| Crystal | Symmetry | Theory | Remark | ΔE$_{mix}$ vs. P4/nmm GaMoO$_{4}$F and P4/nmm GaWO$_{4}$F [meV per atom] |
|---|---|---|---|---|
| WMoGa$_{2}$O$_{8}$F$_{2}$ | P-4m2, No. 115 | PET-OMat-S (machine-learned potential) | doubtful: the cell and its end members may not have kept one structure | 0.187 |